| crystal | case | method | result |
|---|---|---|---|
| aqueous-phase [Co(C5H7O2)2(H2O)2] | octahedral, quartet, ligand bound by 4 carbonyl O; ligand, in any protonation state: acetylacetonate | B3LYP-D4/C-PCM with no outer waters | O-H bond length of the most positive H 0.970 Å; zero-point energy 710.4 kJ/mol; coordination number of Co 6 |
| [Au(SO4)2(H2O)2]- in aqueous media | square planar, singlet, ligand bound by 2 sulfuryl O; ligand, in any protonation state: sulfate | B3LYP-D4/C-PCM with no outer waters | O-H bond length of the most positive H 0.977 Å; zero-point energy 225.3 kJ/mol; coordination number of Au 4 |
| aqueous-phase [Sc(C6H4O2)(OH)(H2O)3] | distorted octahedral, singlet, ligand bound by 2 phenolic O; ligand, in any protonation state: catecholate | B3LYP-D4/C-PCM with no outer waters | O-H bond length of the most positive H 0.971 Å; zero-point energy 446.1 kJ/mol; coordination number of Sc 6 |
| aqueous-phase [Ca(C2H3O2)(OH)(H2O)4] | distorted capped octahedral, singlet, ligand bound by 2 carboxyl O; ligand, in any protonation state: acetate | B3LYP-D4/C-PCM with no outer waters | O-H bond length of the most positive H 0.970 Å; zero-point energy 409.1 kJ/mol; coordination number of Ca 7 |
| aqueous-phase [Zr(C4H4O5)(OH)2(H2O)2] | distorted pentagonal bipyramidal, singlet, ligand bound by 1 alcohol OH and 2 carboxyl O, protonated at coordinated alcohol O; ligand, in any protonation state: L-malate | B3LYP-D4/C-PCM with no outer waters | O-H bond length of the most positive H 0.972 Å; zero-point energy 425.8 kJ/mol; coordination number of Zr 7 |
| aqueous species Hf(HPO4)(OH)(H2O)4⁺ | pentagonal bipyramidal, singlet, ligand bound by 2 phosphoryl O, protonated at phosphoryl O; ligand, in any protonation state: phosphate | B3LYP-D4/C-PCM with no outer waters | O-H bond length of the most positive H 0.972 Å; zero-point energy 360.8 kJ/mol; coordination number of Hf 7 |
| aqueous-phase [LaCl2(OH)(H2O)4] | distorted pentagonal bipyramidal, singlet | B3LYP-D4/C-PCM with no outer waters | O-H bond length of the most positive H 0.971 Å; zero-point energy 279.6 kJ/mol; coordination number of La 7 |
| aqueous species Sr(C4H5O6)(H2O)7⁺ | dodecahedral, singlet, ligand bound by 1 carboxyl O, protonated at alcohol O ×2 and carboxyl O; ligand, in any protonation state: L-tartrate | B3LYP-D4/C-PCM with no outer waters | O-H bond length of the most positive H 0.970 Å; zero-point energy 700.9 kJ/mol; coordination number of Sr 8 |
| aqueous [Fe(C3H3O4)(H2O)5]⁺ | octahedral, quintet, ligand bound by 1 carboxyl O, protonated at carboxyl O; ligand, in any protonation state: malonate | B3LYP-D4/C-PCM with no outer waters | O-H bond length of the most positive H 0.971 Å; zero-point energy 494.2 kJ/mol; coordination number of Fe 6 |